HfTaTc2 (space group Fm-3m) by DFT-r2SCAN → net moment 0.00 μB/atom
Pb2BiTe4(10-17) surface (space group R-3m) by r2SCAN+rVV10 → surface energy 0.32 J/m2
Mg4TeSe3 (space group P-43m), Li on Mg's site by r2SCAN+rVV10, against HSE06's band edges → dopant acceptor level above the valence-band top 1.15 eV, defect's deepest level, from the nearer band edge 1.15 eV
Zr3O3N2 (space group P-1) by DFT-r2SCAN → density 5.08 g/cm³, cohesive energy 7.27 eV/atom
Ga2MoO6 (space group P4_2/mnm) by r2SCAN+rVV10 → volume 10.2 Å³/atom
Li2NiZnAs2 (space group P-4m2) by r2SCAN+rVV10 → largest atomic moment 0.55 μB, magnetisation 0.00 T, size of the spin polarisation at Fermi level 0.00 %, lead of parallel spins over the best other order -10.2 meV per magnetic atom
Cs4AsF3 (space group Cmcm) by r2SCAN+rVV10 → net moment 0.00 μB/atom
PtSnI6 (space group R-3) by DFT-HSE06 → calculated least direct gap 0.99 eV